Computed values

H-terminated Si(001)-(2×1) apart from the reaction site, with one As atom in the nearest equivalent top-layer site not bonded to the reaction site, reaction Cl* + H* → HCl(g) (recombinative desorption) at neighbouring atoms of two dimers in one row (Si-Cl and Si-H), As site unoccupied by H, 2.36 nm² periodic cell by rev-vdW-DF2//r²SCAN+rVV10 (remark: not checked against measurements) -> reaction energy (to the separated products) 3.09 eV, reaction energy (to the adsorbed products, before desorption) 2.84 eV, desorption energy of the gaseous product 0.25 eV
CH<sub>2</sub>OH* dissociation to CHOH* + H* at the (110) surface of molybdenum by r²SCAN+rVV10//rev-vdW-DF2 (remark: not checked against measurements) -> reaction energy (each species adsorbed separately) -0.25 eV
the reaction CHCHCHCHC* → CHCHCHCH* + C* on Si-terminated C54-TiSi2(111) by rev-vdW-DF2 (remark: not checked against measurements; the surface itself rearranges) -> reaction energy (each species adsorbed separately) 0.09 eV
SiH<sub>4</sub>* dissociation to SiH<sub>3</sub>* + H* over Si-precovered, Si-terminated tetragonal MoSi<sub>2</sub>(112) (16.9 adatoms/nm²), A = 1.24 nm² by rev-vdW-DF2 (remark: not checked against measurements; the surface itself rearranges; the layer rearranges into a lower form than its reference; the layer has a lower arrangement that the search missed) -> reaction energy (each species adsorbed separately) -1.32 eV
amorphous sp²-bonded BN, reaction B-N + HF → B-F + H-N of one molecule with one B-N bond, at one 1.42 Å bond picked as typical, with the attacked B bonded to 3 N, and the leaving N to 3 B at angles of 102° and 115° to the bond by PBE0-D3(BJ) on r²SCAN+rVV10 geometries (remark: the same calculation in r2SCAN+rVV10 missed its lab check on reaction energies; the glass is a bond-switching model; the molecule splits at another bond first; the attacked bond doesn't fully break) -> reaction energy (from the free gas and the empty glass, negative if favourable) -0.77 eV
amorphous Al2O3 with 7.2 OH per nm², reaction O-H* + Ru(EtCp)(dmpd) → O-Ru(dmpd)* + EtCpH (Ru(EtCp)(dmpd) = (2,4-dimethylpentadienyl)(ethylcyclopentadienyl)ruthenium), 1.11 nm² cell by HSE06-D3(BJ)//r²SCAN+rVV10 (remark: not checked against measurements; one patch of a glass that a learned potential made; the slab has a lower form) -> reaction energy (from the separated reactants to the adsorbed products) 0.39 eV, reaction energy (from the separated reactants to the separated products) 1.56 eV, desorption energy of the gaseous product 1.17 eV
reaction Ta(N(CH3)2)2* → Ta(N(CH3)2)* + N(CH3)2* on Al-terminated Al3Ta(110) by RPBE//rev-vdW-DF2 (remark: this method puts whole depositions too far uphill) -> reaction energy (each species adsorbed separately) -0.14 eV
reaction TiCpCl* → TiCl* + (Cp)* on Si-terminated TiSi(210) (axes b < c < a) by r²SCAN+rVV10//rev-vdW-DF2 (remark: this method puts whole depositions too far uphill) -> reaction energy (each species adsorbed separately) 1.45 eV
CHNH<sub>2</sub>* dissociation to CHNH* + H* at the (110) surface of tungsten by optB88-vdW//rev-vdW-DF2 (remark: not checked against measurements) -> reaction energy (each species adsorbed separately) -1.10 eV
a-HfO<sub>2</sub> with an OH site density of 6.7 sites/nm², reaction O-H* + MoCl5 → O-MoCl4* + HCl at a full inhibitor layer of 3-hexyne (bound by hexyne + H* → C6H11*; 2.5 per nm²), less one molecule per cell,, supercell area of 1.19 nm² by rev-vdW-DF2//r²SCAN+rVV10 (remark: not checked against measurements; one patch of a glass that a learned potential made) -> reaction energy (from the separated reactants to the separated products) -1.13 eV
reaction SiI3* → SiI2* + I* on Si-terminated ZrSi2(021) (axes c < a < b) by rev-vdW-DF2 (remark: not checked against measurements) -> reaction energy (each species adsorbed separately) -0.94 eV
Si0.5Ge0.5(100)-(2×1), with one F on each dimer atom, etch step (*Ge)2(*SiF)GeF → the surface without it + GeF2(g) (GeF2 leaving, with its neighbour's F), 1.22 nm² cell by rev-vdW-DF2//r²SCAN+rVV10 (remark: not checked against measurements; for the first to leave a perfect terrace; one random arrangement of the alloy) -> reaction energy (to the adsorbed products, before desorption) 2.85 eV
OC(O)CC(O)CFO* dissociation to OC(O)CC(O)CO* + F* at the (111) surface of copper by r²SCAN+rVV10//rev-vdW-DF2 (remark: not checked against measurements) -> reaction energy (each species adsorbed separately) 0.39 eV
RuAl(110) with 9.0 fluorine atoms per square nanometre on the terrace, etch step *AlF + *F → AlF2(g) (the Al is an adatom, and takes F from the terrace), cell area 1.00 nm² by RPBE//r²SCAN+rVV10 (remark: not checked against measurements; its electronic state is in doubt; r2SCAN+rVV10's magnetism here may be an artefact; the open-shell product is less sure) -> reaction energy (to the separated products) 1.68 eV, desorption energy of the gaseous product 2.12 eV
reaction SiC* → C* + Si* on Al-terminated γ-TiAl(110) by RPBE//rev-vdW-DF2 (remark: not checked against measurements) -> reaction energy (each species adsorbed separately) 0.57 eV
a-TiO<sub>2</sub> with an OH site density of 4.1 sites/nm², reaction O-H* + Ru(C6H6)(chd) → O-Ru(C6H6)(chd·H)* (Ru(C6H6)(chd) = (benzene)(1,3-cyclohexadiene)ruthenium), supercell area of 1.46 nm² by optB88-vdW//r²SCAN+rVV10 (remark: not checked against measurements; one patch of a glass that a learned potential made) -> reaction energy (from the separated reactants to the adsorbed products) -1.66 eV
reaction Rh(C2H4)2(acac)* + O* → Rh(C2H4)2* + CH3C(O)2CHC(CH3)O* on Rh(211), acac: acetylacetonate by rev-vdW-DF2 (remark: this method puts whole depositions too far uphill; a pose with a barely broken bond is lower) -> reaction energy (each species adsorbed separately) -0.59 eV
glassy Si<sub>2</sub>N<sub>2</sub>O, reaction Si-O + HBr → Si-Br + H-O of one molecule with one Si-O bond, attack at the Si of one SiO2N2 unit, 1.62 Å bond picked for low saddle-point energy, leaving O shared by 2 Si with a bridging angle of 120° by PBE0-D3(BJ) on r²SCAN+rVV10 geometries (remark: the same calculation in r2SCAN+rVV10 missed its lab check on reaction energies; a learned potential made the glass; the attacked bond doesn't fully break) -> reaction energy (from the free gas and the empty glass, negative if favourable) 0.34 eV
the reaction AlHF* → AlF* + H* on Ru(0001) by r²SCAN+rVV10//rev-vdW-DF2 (remark: this method puts whole depositions too far uphill) -> reaction energy (each species adsorbed separately) -0.05 eV
the reaction CH2CCH* → CHCCH* + H* on Si-terminated TaSi2(10-12) by RPBE//rev-vdW-DF2 (remark: not checked against measurements; the surface itself rearranges) -> reaction energy (each species adsorbed separately) -0.05 eV
bare Co(0001), reaction aniline → NHPh* + H* (by N-H scission), 0.84 nm² cell by RPBE//r²SCAN+rVV10 (remark: not checked against measurements) -> reaction energy (from the separated reactants to the adsorbed products, with the surface annealed) 0.31 eV
elementary step W(CH<sub>2</sub>)(CH<sub>3</sub>)* + * → W(CH<sub>3</sub>)* + CH<sub>2</sub>* on tetragonal WSi<sub>2</sub>(112) with Si termination by optB88-vdW//rev-vdW-DF2 (remark: this method puts whole depositions too far uphill; the surface itself rearranges) -> reaction energy (each species adsorbed separately) 0.13 eV
loss of one H atom from adsorbed CHNH to the surface, forming CNH* and H*, on Si-terminated Mo<sub>5</sub>Si<sub>3</sub>(110) by optB88-vdW//rev-vdW-DF2 (remark: not checked against measurements) -> reaction energy (each species adsorbed separately) 0.37 eV
loss of one H atom from adsorbed CH<sub>3</sub>C(CH<sub>2</sub>)NH<sub>2</sub> to the surface, forming CH<sub>3</sub>C(CH)NH<sub>2</sub>* and H*, on Si-terminated CoSi<sub>2</sub>(111) by rev-vdW-DF2 (remark: not checked against measurements) -> reaction energy (each species adsorbed separately) -0.09 eV
the reaction Al(N(CH3)2)2(Cp)* → Al(N(CH3)2)2* + (Cp)* on Al/Rh-terminated RhAl(110) by r²SCAN+rVV10//rev-vdW-DF2 (remark: this method puts whole depositions too far uphill) -> reaction energy (each species adsorbed separately) -0.35 eV
clean TiN(100), reaction WF6 → WF6* (between the inhibitors) at a full inhibitor layer of aniline (bound by aniline → C6H6N* + ½ H2; 4.5 per nm²), less one molecule per cell,, supercell area of 1.78 nm² by optB88-vdW//r²SCAN+rVV10 (remark: not checked against measurements) -> reaction energy (from the separated reactants to the adsorbed products) -2.28 eV
a-SiO<sub>2</sub> with an OH site density of 4.1 sites/nm², reaction Mo(cht)(CO)3 → Mo(cht)(CO)2* + CO (Mo(cht)(CO)3 = tricarbonyl(cycloheptatriene)molybdenum), supercell area of 1.45 nm² by rev-vdW-DF2//r²SCAN+rVV10 (remark: not checked against measurements; one patch of a glass that a learned potential made; the slab has a lower form) -> reaction energy (from the separated reactants to the adsorbed products) 0.72 eV, reaction energy (from the separated reactants to the separated products) 0.84 eV, desorption energy of the gaseous product 0.12 eV
H-covered 4H-SiC(0001) with bilayer steps, apart from the reacting sites, reaction F* + H* → HF(g) (recombinative desorption) at an atom of a step's edge and the lower terrace's nearest (C-F and Si-H), surface supercell of 2.62 nm² by HSE06-D3(BJ)//r²SCAN+rVV10 (remark: not checked against measurements) -> reaction energy (to the separated products) 2.12 eV, reaction energy (to the adsorbed products, before desorption) 1.85 eV, desorption energy of the gaseous product 0.27 eV
TiO<sub>2</sub> termination of the clean tetragonal SrTiO<sub>3</sub>(001) surface, etch step *TiF + HF(g) → *TiF-F + H (on 1 O) (HF splitting its H-F bond; once the site has reacted with 1 HF), cell area 1.21 nm² by rev-vdW-DF2//r²SCAN+rVV10 (remark: not checked against measurements; a surface atom is also pulled from its site) -> reaction energy (from the separated reactants to the product) -0.75 eV
Nb(110) with 0.8 Cl per nm² on its terrace, etch step *Nb + *Cl → NbCl(g) (the Nb is an adatom, and takes Cl from the terrace), 1.23 nm² cell by RPBE//r²SCAN+rVV10 (remark: not checked against measurements; its electronic state is in doubt) -> reaction energy (to the adsorbed products, before desorption) 0.23 eV
reaction cyclo[CH2CH2CHCHCH]* → CpH* + H* on Ru/Si-terminated CsCl-type RuSi(110) by r²SCAN+rVV10//rev-vdW-DF2 (remark: not checked against measurements) -> reaction energy (each species adsorbed separately) -0.03 eV
reaction Cu(Me-amd)* → Cu(CH3NC(CH3)NCH2)* + H* on Al-terminated θ-CuAl2(001), Me-amd: N,N'-dimethylacetamidinate by r²SCAN+rVV10//rev-vdW-DF2 (remark: this method puts whole depositions too far uphill) -> reaction energy (each species adsorbed separately) 0.27 eV